Computed values

* Sn₃AsTe₂ [I4/mmm, tetragonal], (1 1 0) surface plane, 9.1 Å slab: r²SCAN density of states within about 0.2 eV of the Fermi energy 0.431 states/eV per atom